Calculated properties

PBEsol gives a (100) slab of TiRhPtAu (I4̄m2, tetragonal) (5.9-Å-thick slab) a surface energy of 2.35 J/m².

r²SCAN gives a (010) slab of wolframite-type magnesium molybdate (11.4-Å-thick slab) a surface energy of 0.58 J/m².

PBEsol gives a (110) slab of Sc₄PtIn₃ (P4/mmm, tetragonal) (11.4-Å-thick slab) a surface energy of 1.13 J/m².

LDA predicts that a (110) slab of uranium antimonide (Pm3̄m, cubic) (10.4-Å-thick slab) (remark: doubtful: it includes the strain energy of another functional's geometry) has a surface energy of 1.03 J/m².

MS-B86bl gives the (100) surface of K2ThAu2Te4 (C2/m) (8.1 Å film) (remark: doubtful: it includes the strain energy of another functional's geometry) a surface energy of 0.13 J/m².

vdW-DF-C09 gives a (100) slab of CaNiRuGe₂ (I4̄m2, tetragonal) (8.0-Å-thick slab) (remark: doubtful: it includes the strain energy of another functional's geometry) a surface energy of 1.82 J/m².

GAM gives the (10-11) surface of LiSnAs (R-3m) (7.2 Å film) a surface energy of 0.19 J/m².

r²SCAN predicts that a (010) slab of Ga₃Al₂As₃Sb₂ (Cm, monoclinic) (6.2-Å-thick slab) has a surface energy of 0.71 J/m².

r²SCAN gives the (11-20) surface of RhNiSi4 (R-3m) (3.9 Å film) a surface energy of 1.37 J/m².

HSE06 gives the (100) surface of SrSeO3 (Pnma) (18.7 Å film) a surface energy of 0.25 J/m².

HSE06 predicts that a (112̄0) slab of diyttrium carbide electride (R3̄m, rhombohedral) (8.9-Å-thick slab) (remark: doubtful: it includes the strain energy of another functional's geometry) has a surface energy of 1.42 J/m².

HSE06 gives the (001) surface of In4Bi (C2/m) (16.5 Å film) (remark: doubtful: it includes the strain energy of another functional's geometry) a surface energy of 0.37 J/m².

HSE06 predicts that a (010) slab of Sc₆SeS₅ (C2/m, monoclinic) (11.0-Å-thick slab) (remark: doubtful: it includes the strain energy of another functional's geometry) has a surface energy of 1.01 J/m².

r²SCAN predicts that the (100) surface of Ca2Pt2Ge (Fdd2) (4.9 Å film) has a surface energy of 1.18 J/m².

HSE06 predicts that a (100) slab of BaIr₂BAs (I4mm, tetragonal) (9.9-Å-thick slab) (remark: doubtful: it includes the strain energy of another functional's geometry) has a surface energy of 1.30 J/m².

r²SCAN predicts that the (110) surface of MgCu5 (C2/m) (10.0 Å film) has a surface energy of 1.61 J/m².

PBEsol gives a (110) slab of MgPt₂Al (P4/mmm, tetragonal) (4.1-Å-thick slab) a surface energy of 1.69 J/m².

MACE-MPA-0 (machine-learned potential) predicts that a (110) slab of Tl₂Cu₂GeTe₄ (Fmm2, orthorhombic) (8.3-Å-thick slab) has a surface energy of 0.10 J/m².

PBEsol gives a (101̄0) slab of Pd₅Zn (P6̄2m, hexagonal) (16.3-Å-thick slab) a surface energy of 1.97 J/m².

PBEsol gives the (100) surface of Mg2LaInSi (I4mm) (6.6 Å film) a surface energy of 1.11 J/m².

PBEsol gives a (001) slab of SrPtIn (P2₁3, cubic) (3.5-Å-thick slab) a surface energy of 0.83 J/m².

r²SCAN predicts that the (001) surface of CaSnF6 (Fm-3m) (8.4 Å film) has a surface energy of 0.34 J/m².

HSE12s predicts that the (010) surface of Sc5SeS5 (P-1) (10.9 Å film) (remark: doubtful: it includes the strain energy of another functional's geometry) has a surface energy of 1.50 J/m².

PBEsol gives a (112̄0) slab of HfTa₃C₂As₂ (P3m1, trigonal) (8.3-Å-thick slab) a surface energy of 2.64 J/m².

MACE-MPA-0 (machine-learned potential) predicts that the (010) surface of SrAgVTe3 (P21/m) (8.4 Å film) has a surface energy of 0.38 J/m².

PET-OMat-S (machine-learned potential) gives a (101̄0) slab of CrRu₂ (P6₃/mmc, hexagonal) (3.6-Å-thick slab) a surface energy of 2.69 J/m².

r²SCAN gives a (100) slab of ordered W₀.₂₅Mo₀.₇₅C (Pmn2₁, orthorhombic) (4.3-Å-thick slab) a surface energy of 3.71 J/m².

PET-OMat-S (machine-learned potential) predicts that a (112̄0) slab of MnFe (P6̄m2, hexagonal) (7.3-Å-thick slab) has a surface energy of 2.85 J/m².

HSE06 gives the (11-20) surface of LiRuO3 (R-3c) (10.1 Å film) (remark: doubtful: it includes the strain energy of another functional's geometry) a surface energy of 0.51 J/m².

r²SCAN+D3(BJ)-ATM predicts that a (101) slab of TiRu₅Si₄ (P4/mmm, tetragonal) (5.8-Å-thick slab) (remark: doubtful: it includes the strain energy of another functional's geometry) has a surface energy of 2.99 J/m².

r²SCAN gives a (112̄0) slab of SrZrPI (R3m, rhombohedral) (4.0-Å-thick slab) a surface energy of 0.69 J/m².

MEAM (force field) predicts that a (100) slab of Pt₃Ni (I4/mmm, tetragonal) (7.7-Å-thick slab) has a surface energy of 2.17 J/m².